{"compound": "BaMn2O3", "space_group": "Immm, #71", "method": "r2SCAN", "formation energy [eV per atom]": -2.24}
{"compound": "Ti5Nb2In2B10", "space_group": "P3m1, #156", "method": "PBE", "formation energy [eV per atom]": -0.84}
{"compound": "Co3Mn4O8", "space_group": "R-3m, #166", "method": "r2SCAN+U", "formation energy [eV per atom]": -1.68}
{"compound": "tetragonal double perovskite Sr2CdWO6", "space_group": "I4/m", "method": "PBE0", "formation energy [eV per atom]": -2.42}